Computed values

Q: What does HSE give for SnPdAs (P2₁/c, monoclinic)?
A: The computed VBM–CBM gap is 0.0 eV.

Task: estimate the HSE result for AlIn₃Te₄ (Pmn2₁, orthorhombic).
Answer: computed VBM–CBM gap 0.0 eV

Task: estimate the r²SCAN result for Zn₅Cu₆Mg (Cmmm, orthorhombic).
Answer: computed VBM–CBM gap 0.0 eV

Task: estimate the HSE result for cobalt(III) oxide (R3̄, rhombohedral).
Answer: computed VBM–CBM gap 3.1 eV
Measurements on Co2O3 (phase not stated) find a band gap of 1.8 eV (approximate value).